- clean Ru(0001), reaction Mo(NtBu)2(NMe2)2 → Mo(NtBu)(NMe2)2* + NtBu* (Mo(NtBu)2(NMe2)2 = bis(tert-butylimido)bis(dimethylamido)molybdenum), 1.57 nm² supercell: r²SCAN+rVV10 (remark: other bonds change too) d_TS(Mo–N) of the bond cleaved in the reaction 2.94 Å, lower bound on the magnitude of the imaginary vibrational frequency at the transition state 85 cm⁻¹